formula; symmetry; functional; result
monoclinic Pm2Br5; P21/m; r2SCAN+rVV10; total moment (4f moments not included) 0.00 μB per formula unit
hexagonal IrB; P-6m2; r2SCAN; "ε2^inter(0.5 eV) 57; ε2^inter(0.75 eV) 42; ε2^inter(1 eV) 29; ε2^inter(1.25 eV) 22; ε2^inter(1.5 eV) 19; ε2^inter(2 eV) 20"